pristine Re(0001), recoil ejection of Re from the surface, kick along the outward normal to the Re atom, which has 9 Re-Re bonds to the surface and is outermost, 0.79 nm² cell at 0 K, one trajectory after a recoil of 11.34 eV | r2SCAN molecular dynamics | kinetic energy of the Re along the normal (at 15.95 fs) 10.07 eV | kinetic energy of the Re along the normal (at 33.37 fs) 8.24 eV | kinetic energy of the Re along the normal (at 49.44 fs) 6.58 eV | kinetic energy of the Re along the normal (at 71.63 fs) 4.66 eV | kinetic energy of the Re along the normal (at 98.39 fs) 3.07 eV | kinetic energy of the Re along the normal (at 125.72 fs) 2.05 eV